Relaxed structures from a DFT study of these cases:
- an O vacancy with added H near the interface of Al2O3 on cation-terminated In0.5Ga0.5As(001)
- an O vacancy near the interface of Al2O3 on cation-terminated In0.5Ga0.5As(001)

They can include metastable forms and reference structures, such as a clean host or a free molecule. Learned potentials proposed many of the starting structures, and made any amorphous part.

A periodic cell (Al58As48Ga28H3In28O97, charge +3), relaxed in r2SCAN:
262
Lattice="11.849 0 0 0 11.7451 0 0.4268 0.5867 31.418" pbc="T T T"
In 6.563 5.58 0.005
In 0.483 0.076 0.058
Ga 9.104 3.077 0.065
O 7.906 10.593 0.102
Ga 2.667 3.27 0.209
In 11.463 6.577 0.281
In 6.154 0.047 0.411
Ga 8.998 9.264 0.811
Ga 2.942 9.162 0.872
As 4.397 4.719 1.499
As 10.27 4.679 1.641
As 7.664 1.785 1.656
As 7.566 7.449 1.724
As 1.708 1.644 1.822
As 1.578 7.455 1.839
As 10.562 10.763 1.885
As 4.463 10.632 2.008
In 0.075 3.209 3.102
In 5.947 3.262 3.064
Ga 9.045 0.358 3.23
Ga 3.142 6.069 3.186
Ga 8.917 6.064 3.229
In 6.045 8.951 3.264
In 0.111 9.104 3.313
Ga 3.043 0.344 3.399
As 1.708 4.634 4.626
As 7.654 10.541 4.629
As 4.478 1.818 4.722
As 10.332 1.853 4.709
As 7.544 4.635 4.681
As 4.362 7.604 4.72
As 10.309 7.583 4.673
As 1.708 10.549 4.79
In 6.065 0.261 6.138
In 0.126 6.135 6.115
In 11.919 0.328 6.161
Ga 3.062 3.236 6.18
Ga 8.954 3.251 6.189
In 6.012 6.153 6.167
Ga 3.06 9.087 6.237
Ga 8.985 9.088 6.155
As 1.682 1.782 7.637
As 7.612 1.765 7.636
As 4.398 4.72 7.642
As 10.335 4.73 7.621
As 1.663 7.623 7.64
As 7.593 7.654 7.627
As 4.429 10.594 7.638
As 10.323 10.59 7.617
Ga 3.054 0.313 9.118
Ga 8.983 0.31 9.121
In 6.031 3.258 9.109
In 11.931 3.251 9.119
Ga 3.046 6.177 9.121
Ga 8.986 6.202 9.108
In 6.009 9.118 9.135
In 11.915 9.115 9.101
As 4.419 1.808 10.556
As 10.332 1.792 10.594
As 1.651 4.763 10.573
As 7.61 4.76 10.575
As 4.397 7.64 10.583
As 10.324 7.667 10.59
As 1.648 10.599 10.556
As 7.601 10.609 10.572
Ga 3.053 3.295 11.998
Ga 2.991 9.1 12.016
In 11.92 0.301 12.096
In 6.056 0.381 12.057
Ga 8.988 3.304 12.063
In 6.048 6.23 12.105
In 11.939 6.224 12.107
Ga 8.944 9.132 12.055
As 1.694 1.859 13.438
As 4.392 10.585 13.365
As 7.628 1.877 13.534
As 4.408 4.739 13.492
As 10.272 10.575 13.534
As 10.341 4.763 13.567
As 1.635 7.732 13.597
As 7.61 7.732 13.595
Ga 3.075 0.326 14.789
Ga 8.985 0.378 14.998
In 5.946 3.258 15.034
In 11.983 3.273 15.008
Ga 3.066 6.213 14.958
In 5.974 9.294 14.983
Ga 8.985 6.234 15.069
In 11.757 9.093 15.125
As 1.568 10.793 16.243
As 4.522 1.509 16.356
As 10.473 1.704 16.443
As 1.799 4.722 16.431
As 4.433 7.721 16.425
As 7.598 4.733 16.456
As 7.402 10.92 16.476
As 10.288 7.594 16.756
Ga 2.745 9.109 17.505
Ga 3.077 2.938 17.63
Ga 8.602 9.242 17.723
Ga 9.097 3.211 17.782
In 6.382 6.623 17.768
In 0.443 0.564 18.099
In 0.395 6.124 18.149
O 1.455 7.925 18.193
H 7.434 8.097 18.185
In 6.053 0.602 18.535
O 1.615 2.242 18.627
O 8.116 1.922 18.682
H 9.966 4.162 18.679
O 4.382 3.323 18.896
O 2.585 10.021 19.155
O 8.535 10.25 19.346
O 4.063 0.759 19.555
O 3.509 5.898 19.582
Al 4.82 4.8 19.744
Al 1.17 8.767 19.709
O 0.743 4.778 19.791
O 6.18 5.998 19.757
O 5.571 10.351 19.793
O 11.352 9.41 19.852
O 11.553 11.869 19.985
Al 1.208 3.109 20.096
Al 3.847 10.832 20.127
Al 10.13 10.732 20.174
Al 8.281 1.737 20.413
O 11.895 7.185 20.515
O 6.535 1.387 20.598
Al 4.372 2.242 20.559
Al 7.117 10.01 20.581
O 11.511 2.611 20.807
Al 3.178 6.79 20.984
O 2.351 8.303 20.98
O 9.445 0.569 21.127
O 2.732 3.116 21.117
O 5.384 3.751 21.068
O 8.638 3.279 21.326
Al 0.464 5.69 21.26
O 7.207 8.341 21.291
Al 6.264 6.818 21.359
Al 10.956 8.459 21.413
O 9.566 9.71 21.573
Al 11.438 0.944 21.669
O 3.144 10.663 21.823
Al 10.365 3.402 21.932
Al 6.936 3.797 21.935
O 2.115 5.73 22.041
O 4.61 6.922 21.998
O 7.262 11.11 21.983
O 4.423 1.185 22.101
O 10.983 5.027 22.234
O 1.304 1.036 22.326
Al 6.14 0.774 22.369
O 6.999 5.528 22.358
O 9.882 7.438 22.472
O 0.367 9.086 22.529
Al 2.191 9.253 22.497
Al 2.842 4.132 22.578
Al 8.486 8.561 22.632
Al 2.937 0.451 22.758
Al 9.054 11.288 22.791
O 6.729 2.457 23.03
O 10.941 11.45 22.986
O 10.976 2.305 23.193
O 4.194 4.699 23.537
Al 10.261 6.098 23.547
O 1.472 3.762 23.654
Al 3.829 6.549 23.746
O 2.927 8.1 23.662
Al 1.046 2.032 23.815
O 8.848 1.007 23.857
O 7.596 7.666 23.918
O 8.709 9.877 23.856
Al 11.849 10.237 23.86
Al 7.244 5.978 24.083
O 1.808 10.311 24.128
O 8.947 5.152 24.224
O 2.804 1.351 24.301
O 6.181 12.113 24.259
Al 7.347 1.667 24.458
O 11.76 6.396 24.466
O 5.292 6.706 24.734
Al 1.133 5.129 24.796
Al 10.278 1.592 24.86
O 6.765 4.655 25.147
Al 2.433 8.964 25.136
O 12.066 1.357 25.193
Al 4.986 4.66 25.202
O 2.687 5.827 25.205
Al 8.193 8.877 25.207
O 11.067 9.531 25.271
O 6.366 9.489 25.411
O 9.504 7.507 25.57
O 10.243 3.293 25.749
Al 8.53 4.062 25.667
Al 3.694 1.449 25.846
Al 11.429 7.769 25.765
Al 6.068 11.187 25.776
O 7.846 2.418 25.925
O 4.586 3.028 25.915
Al 5.417 8.095 25.899
O 1.285 8.259 26.247
O 3.76 8.68 26.246
O 9.743 12.176 26.236
O 1.02 4.276 26.338
O 4.564 11.773 26.454
Al 10.29 10.46 26.727
Al 0.732 0.994 26.817
O 8.611 9.626 26.78
O 4.534 5.328 26.908
Al 2.635 5.039 27.035
O 2.386 1.451 27.079
Al 11.392 3.609 27.093
O 11.159 6.512 27.071
Al 9.395 6.579 27.071
O 6.588 7.401 27.08
O 12.095 11.13 27.091
O 8.699 4.979 27.208
O 6.935 11.988 27.15
Al 8.446 1.212 27.311
Al 2.626 8.033 27.63
Al 4.866 3.621 27.705
O 11.543 2.006 27.854
O 1.938 6.385 27.989
Al 5.599 6.284 28.144
Al 7.644 8.75 28.093
O 3.115 3.746 28.204
O 10.851 9.368 28.214
Al 5.433 12.055 28.312
O 4.922 2.035 28.403
O 8.724 2.602 28.461
O 6.257 4.567 28.474
Al 12.127 6.136 28.465
O 8.883 7.377 28.496
O 4.179 7.502 28.457
O 6.09 9.644 28.48
Al 12.234 10.34 28.63
Al 3.089 1.89 28.718
Al 7.995 4.162 28.694
O 11.728 4.431 28.693
O 1.982 9.464 28.712
O 9.249 11.979 28.771
O 3.728 11.844 29.098
Al 10.593 1.296 29.217
Al 10.022 8.403 29.474
Al 5.21 8.513 29.466
O 8.469 9.427 29.567
O 6.224 7.07 29.749
O 11.457 7.118 29.698
O 11.76 11.691 29.738
Al 3.05 10.431 29.765
Al 8.085 11.097 29.758
O 6.535 11.987 29.795
O 1.731 2.067 29.897
Al 0.635 3.466 30.005
O 8.335 4.684 30.412
O 10.884 2.595 30.546
O 4.203 9.35 30.611
H 4.158 3.227 30.676
O 1.482 4.584 31.057
O 10.508 8.781 31.188
O 2.174 10.762 31.256

A periodic cell (Al58As48Ga28H3In28O97, charge +2, net moment 1 μB), relaxed in r2SCAN:
262
Lattice="11.849 0 0 0 11.7451 0 0.4268 0.5867 31.418" pbc="T T T"
In 6.553 5.599 0.023
In 0.491 0.071 0.089
Ga 9.092 3.083 0.071
O 7.914 10.603 0.114
Ga 2.677 3.283 0.23
In 11.451 6.586 0.295
In 6.153 0.051 0.425
Ga 8.997 9.268 0.836
Ga 2.939 9.159 0.883
As 4.392 4.733 1.506
As 10.26 4.682 1.643
As 7.656 1.796 1.659
As 7.555 7.463 1.738
As 1.703 1.661 1.831
As 1.566 7.463 1.848
As 10.561 10.771 1.896
As 4.454 10.637 2.009
In 0.067 3.22 3.116
In 5.94 3.273 3.074
Ga 9.039 0.371 3.234
Ga 3.129 6.08 3.196
Ga 8.907 6.072 3.236
In 6.032 8.967 3.282
In 0.103 9.114 3.331
Ga 3.036 0.353 3.402
As 1.703 4.643 4.635
As 7.652 10.553 4.635
As 4.476 1.821 4.724
As 10.326 1.858 4.717
As 7.536 4.644 4.689
As 4.355 7.609 4.731
As 10.305 7.583 4.679
As 1.705 10.562 4.797
In 6.059 0.273 6.143
In 0.117 6.144 6.122
Ga 8.978 9.095 6.15
In 11.912 0.336 6.17
Ga 3.058 3.241 6.175
Ga 8.945 3.258 6.19
In 6.003 6.162 6.176
Ga 3.05 9.101 6.239
As 1.682 1.789 7.641
As 7.608 1.771 7.645
As 4.397 4.715 7.646
As 10.332 4.729 7.627
As 1.659 7.629 7.645
As 7.594 7.661 7.632
As 4.426 10.601 7.641
As 10.319 10.587 7.618
Ga 3.048 0.32 9.115
Ga 8.975 0.31 9.113
In 6.022 3.263 9.116
In 11.924 3.255 9.119
Ga 3.043 6.18 9.109
Ga 8.984 6.208 9.106
In 6.005 9.132 9.128
In 11.903 9.116 9.103
As 4.419 1.804 10.567
As 10.331 1.782 10.588
As 1.651 4.765 10.57
As 7.611 4.764 10.578
As 4.401 7.642 10.57
As 10.319 7.667 10.604
As 1.644 10.599 10.554
As 7.598 10.614 10.579
Ga 3.051 3.306 11.99
Ga 8.988 3.297 12.046
Ga 2.989 9.095 11.994
In 11.905 0.293 12.087
In 6.053 0.384 12.066
In 11.944 6.227 12.105
In 6.057 6.258 12.093
Ga 8.925 9.131 12.059
As 1.693 1.847 13.425
As 4.398 10.56 13.361
As 7.63 1.883 13.541
As 4.399 4.779 13.471
As 10.258 10.573 13.539
As 10.342 4.749 13.551
As 1.651 7.732 13.595
As 7.602 7.742 13.623
Ga 3.051 0.285 14.747
Ga 8.956 0.357 15.006
In 5.977 3.349 14.983
In 11.977 3.26 14.981
Ga 3.103 6.255 14.982
In 5.908 9.256 15.029
Ga 8.989 6.207 15.057
In 11.746 9.073 15.098
As 4.49 1.596 16.245
As 1.55 10.781 16.234
As 10.44 1.724 16.441
As 1.806 4.711 16.4
As 7.549 4.809 16.497
As 7.392 10.884 16.499
As 4.479 7.653 16.555
As 10.28 7.584 16.729
Ga 2.708 9.06 17.46
Ga 3.076 2.961 17.6
Ga 9.073 3.293 17.718
Ga 8.383 9.042 17.762
In 6.756 6.93 17.915
In 0.406 0.58 18.053
In 0.343 6.086 18.055
O 1.435 7.877 18.19
In 6.114 0.939 18.287
O 1.654 2.207 18.629
O 8.056 2.018 18.665
H 9.964 4.173 18.673
O 4.439 3.266 18.866
O 2.553 9.985 19.136
H 5.383 9.314 19.214
O 8.485 10.196 19.346
O 4.192 0.671 19.537
O 3.538 5.842 19.582
Al 4.889 4.79 19.67
Al 1.139 8.699 19.706
O 0.737 4.767 19.76
O 6.22 6.007 19.769
O 11.334 9.388 19.868
O 5.462 9.984 19.911
O 11.522 11.852 19.953
Al 1.226 3.103 20.073
Al 10.104 10.702 20.136
Al 3.741 10.825 20.123
Al 8.26 1.737 20.392
Al 4.428 2.209 20.535
O 11.899 7.184 20.542
O 6.523 1.383 20.589
Al 7.208 9.938 20.631
O 11.528 2.59 20.799
O 5.413 3.747 21.033
Al 3.189 6.75 20.965
O 2.361 8.273 20.969
O 9.405 0.544 21.093
O 2.754 3.086 21.096
Al 0.467 5.67 21.231
O 8.644 3.263 21.322
O 7.229 8.284 21.333
Al 6.262 6.773 21.38
Al 10.947 8.449 21.422
Al 11.446 0.914 21.631
O 9.52 9.695 21.566
O 3.108 10.658 21.814
Al 10.374 3.38 21.916
Al 6.943 3.785 21.929
O 2.116 5.702 22.02
O 4.606 6.908 22.002
O 7.204 11.082 21.968
O 4.413 1.163 22.092
O 10.985 5.009 22.218
O 1.295 1.018 22.322
Al 6.13 0.772 22.365
O 7.004 5.503 22.387
O 9.891 7.425 22.493
O 0.36 9.076 22.533
Al 2.179 9.224 22.486
Al 2.851 4.108 22.556
Al 8.492 8.523 22.67
Al 2.925 0.443 22.767
Al 9.056 11.271 22.778
O 10.937 11.428 22.947
O 6.724 2.447 23.025
O 10.971 2.299 23.193
O 4.194 4.682 23.529
Al 10.274 6.065 23.54
O 1.474 3.749 23.639
Al 3.824 6.534 23.739
O 2.921 8.088 23.658
O 8.851 0.985 23.841
Al 1.025 2.025 23.803
O 8.697 9.869 23.856
Al 11.851 10.239 23.856
O 7.599 7.65 23.955
Al 7.248 5.962 24.106
O 1.811 10.306 24.12
O 8.953 5.148 24.242
O 2.795 1.349 24.3
O 6.183 12.104 24.252
Al 7.353 1.653 24.446
O 11.759 6.377 24.469
O 5.285 6.695 24.731
Al 1.138 5.112 24.787
Al 10.266 1.593 24.868
Al 2.429 8.956 25.131
O 12.056 1.336 25.183
O 6.762 4.646 25.169
Al 4.98 4.656 25.203
O 2.687 5.818 25.192
Al 8.187 8.879 25.225
O 11.065 9.537 25.265
O 6.36 9.487 25.409
O 9.508 7.522 25.593
Al 8.533 4.057 25.685
Al 3.686 1.448 25.848
O 10.25 3.293 25.758
Al 11.422 7.764 25.768
Al 6.062 11.186 25.777
O 7.864 2.406 25.9
O 4.579 3.026 25.915
Al 5.414 8.088 25.895
O 1.279 8.257 26.241
O 3.756 8.67 26.239
O 9.736 12.174 26.238
O 1.026 4.262 26.331
O 4.555 11.768 26.441
Al 10.289 10.46 26.728
Al 0.728 0.989 26.812
O 8.603 9.64 26.786
O 4.524 5.328 26.905
Al 2.631 5.033 27.036
O 2.379 1.448 27.078
Al 11.4 3.608 27.102
O 11.16 6.504 27.077
Al 9.395 6.583 27.086
O 6.583 7.401 27.078
O 12.093 11.126 27.093
O 6.929 11.991 27.148
O 8.691 4.988 27.217
Al 8.44 1.217 27.321
Al 2.625 8.03 27.629
Al 4.858 3.621 27.71
O 11.535 1.997 27.849
O 1.933 6.383 27.982
Al 5.591 6.289 28.148
Al 7.635 8.761 28.101
O 3.109 3.742 28.204
O 10.848 9.367 28.212
Al 5.437 12.049 28.323
O 4.917 2.029 28.397
O 8.649 2.614 28.443
O 6.236 4.578 28.481
Al 12.126 6.136 28.477
O 8.876 7.389 28.503
O 4.173 7.501 28.458
O 6.07 9.647 28.467
Al 0.389 10.329 28.63
Al 3.084 1.886 28.723
Al 7.97 4.177 28.706
O 11.738 4.427 28.695
O 1.986 9.46 28.708
O 9.261 12.002 28.785
O 3.727 11.838 29.095
Al 10.639 1.269 29.238
Al 10.015 8.413 29.482
Al 5.204 8.517 29.467
O 8.463 9.447 29.56
O 6.226 7.081 29.745
O 11.455 7.127 29.702
O 11.781 11.671 29.746
Al 3.048 10.429 29.772
Al 8.1 11.118 29.776
O 6.54 11.986 29.8
O 1.718 2.057 29.889
Al 0.639 3.465 30.019
O 8.326 4.699 30.414
O 10.882 2.594 30.538
O 4.2 9.347 30.613
H 4.138 3.214 30.676
O 1.493 4.59 31.05
O 10.496 8.79 31.19
O 2.173 10.759 31.257

A periodic cell (Al58As48Ga28H3In28O97, net moment 1 μB), relaxed in r2SCAN:
262
Lattice="11.849 0 0 0 11.7451 0 0.4268 0.5867 31.418" pbc="T T T"
In 6.548 5.59 0.038
In 0.444 0.083 0.076
Ga 9.102 3.096 0.107
O 7.905 10.598 0.104
Ga 2.67 3.276 0.231
In 11.448 6.591 0.302
In 6.153 0.057 0.428
Ga 8.99 9.269 0.839
Ga 2.917 9.175 0.883
As 4.388 4.721 1.505
As 7.654 1.797 1.665
As 10.266 4.689 1.659
As 7.551 7.461 1.736
As 1.685 1.654 1.819
As 1.563 7.467 1.846
As 10.552 10.765 1.899
As 4.45 10.637 1.999
In 0.07 3.214 3.125
In 5.934 3.268 3.083
Ga 9.034 0.362 3.237
Ga 3.128 6.077 3.191
Ga 8.901 6.072 3.242
In 6.023 8.963 3.279
In 0.095 9.112 3.337
Ga 3.027 0.351 3.39
As 1.71 4.636 4.629
As 7.654 10.539 4.625
As 4.474 1.802 4.717
As 10.33 1.842 4.713
As 7.536 4.636 4.688
As 4.358 7.595 4.724
As 10.309 7.568 4.678
As 1.707 10.557 4.79
In 6.058 0.255 6.128
In 0.12 6.13 6.114
Ga 8.978 9.08 6.139
In 11.915 0.323 6.171
Ga 3.06 3.228 6.162
Ga 8.947 3.241 6.178
In 6.002 6.151 6.175
Ga 3.051 9.091 6.223
As 7.613 1.746 7.625
As 1.692 1.775 7.633
As 4.406 4.687 7.637
As 10.346 4.699 7.611
As 1.671 7.611 7.629
As 7.604 7.643 7.625
As 4.443 10.573 7.626
As 10.325 10.56 7.607
Ga 3.067 0.299 9.082
Ga 8.976 0.284 9.087
In 6.027 3.23 9.095
In 11.93 3.233 9.111
Ga 3.05 6.16 9.084
Ga 8.997 6.178 9.075
In 6.01 9.107 9.119
In 11.912 9.089 9.083
As 7.633 4.72 10.544
As 1.679 10.565 10.513
As 10.334 1.746 10.564
As 4.434 1.768 10.554
As 1.669 4.742 10.555
As 4.418 7.599 10.556
As 10.339 7.622 10.578
As 7.612 10.584 10.566
In 11.935 0.258 12.018
Ga 3.067 3.28 11.965
Ga 8.994 3.259 12.021
Ga 3.01 9.067 11.963
Ga 8.943 9.084 12.02
In 6.062 0.348 12.051
In 6.072 6.197 12.053
In 11.958 6.195 12.093
As 4.405 10.525 13.348
As 1.689 1.818 13.375
As 7.643 1.846 13.528
As 4.43 4.733 13.463
As 10.355 4.705 13.531
As 10.325 10.514 13.465
As 1.673 7.705 13.575
As 7.624 7.67 13.573
Ga 3.051 0.279 14.704
Ga 9.024 0.291 14.904
In 11.993 3.219 14.952
In 5.971 3.284 15.001
Ga 3.128 6.226 14.951
Ga 8.997 6.158 15.036
In 5.938 9.183 14.965
In 11.766 9.037 15.082
As 4.473 1.522 16.244
As 1.561 10.76 16.217
As 7.508 10.765 16.347
As 10.456 1.671 16.395
As 1.833 4.672 16.36
As 7.567 4.762 16.495
As 4.486 7.636 16.544
As 10.298 7.539 16.708
Ga 2.707 9.05 17.465
Ga 3.075 2.912 17.585
Ga 9.149 3.272 17.704
Ga 8.403 9.001 17.753
In 6.762 6.894 17.898
In 0.402 0.551 18.044
In 0.372 6.054 17.996
In 6.264 0.779 18.16
O 1.428 7.871 18.198
H 10.113 4.214 18.529
O 1.615 2.207 18.61
O 8.216 2.024 18.732
O 4.359 3.32 18.882
O 2.526 9.992 19.141
H 5.269 9.215 19.304
O 8.468 10.172 19.346
O 4.132 0.703 19.644
O 3.496 5.955 19.569
O 0.737 4.78 19.748
Al 4.797 4.843 19.676
Al 1.127 8.696 19.714
O 6.184 6.001 19.759
O 11.314 9.389 19.868
O 5.383 9.934 19.944
O 11.504 11.854 19.96
Al 1.188 3.103 20.056
Al 10.081 10.703 20.135
Al 3.706 10.844 20.143
Al 8.344 1.815 20.451
Al 4.352 2.26 20.532
O 11.925 7.216 20.585
Al 7.142 9.962 20.609
O 11.509 2.597 20.814
O 6.639 1.83 20.905
Al 3.2 6.812 20.995
O 2.356 8.322 21.001
O 9.425 0.552 21.143
O 2.672 3.078 21.109
O 5.191 3.861 21.12
Al 0.512 5.689 21.22
O 7.211 8.296 21.325
O 8.709 3.315 21.398
Al 6.266 6.744 21.383
Al 10.948 8.474 21.436
Al 11.423 0.92 21.645
O 9.519 9.722 21.589
Al 6.841 3.639 21.856
O 3.099 10.689 21.854
O 7.141 11.176 21.892
Al 10.401 3.421 21.956
O 2.149 5.723 22.029
O 4.619 6.933 22.029
O 4.416 1.244 22.138
O 11.05 5.037 22.232
O 1.273 1.011 22.347
O 7.002 5.43 22.34
Al 6.133 0.9 22.438
Al 2.891 4.118 22.545
O 9.887 7.443 22.497
O 0.342 9.126 22.549
Al 2.163 9.264 22.517
Al 8.472 8.534 22.65
Al 2.932 0.495 22.757
Al 9.025 11.305 22.788
O 10.901 11.468 23.026
O 10.989 2.323 23.221
O 6.633 2.6 23.252
Al 10.313 6.083 23.525
O 1.5 3.766 23.646
O 4.175 4.714 23.587
O 2.895 8.102 23.679
Al 1.027 2.046 23.813
Al 3.805 6.55 23.761
O 8.616 9.886 23.844
O 8.807 1.039 23.854
O 7.593 7.615 23.928
Al 11.835 10.264 23.889
Al 7.35 5.897 24.021
O 9.018 5.128 24.225
O 1.783 10.311 24.169
O 2.793 1.366 24.312
O 6.201 12.113 24.28
Al 7.329 1.697 24.539
O 11.769 6.401 24.485
Al 10.278 1.584 24.847
Al 1.142 5.119 24.794
O 5.226 6.712 24.785
O 12.065 1.347 25.198
Al 5.028 4.705 25.214
O 6.817 4.725 25.214
O 2.659 5.851 25.245
Al 8.158 8.86 25.215
Al 2.409 8.962 25.157
O 11.031 9.534 25.278
O 6.337 9.473 25.419
O 9.486 7.512 25.599
Al 8.552 4.067 25.694
Al 3.696 1.473 25.849
O 10.243 3.277 25.758
Al 11.411 7.771 25.78
Al 6.058 11.177 25.782
O 4.614 3.046 25.92
Al 5.384 8.084 25.926
O 7.845 2.438 26.003
O 9.723 12.171 26.222
O 1.013 4.267 26.337
O 1.259 8.269 26.27
O 3.733 8.701 26.273
O 4.557 11.784 26.447
Al 10.265 10.461 26.741
Al 0.727 0.993 26.825
O 8.582 9.629 26.781
O 4.538 5.334 26.934
Al 2.632 5.051 27.037
O 2.383 1.457 27.08
Al 11.391 3.607 27.099
O 11.153 6.516 27.087
Al 9.39 6.579 27.094
O 6.574 7.41 27.104
O 12.076 11.132 27.1
O 8.742 4.96 27.246
O 6.927 11.986 27.151
Al 8.446 1.202 27.327
Al 2.604 8.041 27.65
Al 4.869 3.624 27.707
O 11.529 2.003 27.853
O 1.925 6.388 28.005
Al 7.622 8.751 28.101
O 3.114 3.749 28.198
Al 5.6 6.28 28.166
O 10.828 9.373 28.224
Al 5.427 12.053 28.321
O 4.917 2.035 28.403
O 8.775 2.58 28.511
O 6.278 4.556 28.475
Al 12.117 6.135 28.485
O 8.865 7.38 28.509
O 4.163 7.504 28.465
O 6.064 9.651 28.484
Al 3.082 1.9 28.724
Al 8.016 4.147 28.724
O 11.726 4.427 28.697
O 1.954 9.475 28.725
Al 12.202 10.358 28.651
O 9.242 11.955 28.756
O 3.721 11.843 29.094
Al 10.546 1.336 29.22
Al 10.003 8.406 29.489
Al 5.191 8.516 29.476
O 8.443 9.427 29.569
O 11.436 7.118 29.71
O 11.723 11.713 29.744
O 6.206 7.072 29.763
Al 3.031 10.441 29.773
Al 8.077 11.098 29.77
O 6.535 11.997 29.796
O 1.716 2.064 29.884
Al 0.633 3.467 30.019
O 8.336 4.689 30.427
O 10.88 2.61 30.56
O 4.18 9.355 30.611
H 4.131 3.209 30.673
O 1.494 4.595 31.04
O 10.494 8.797 31.189
O 2.153 10.779 31.254
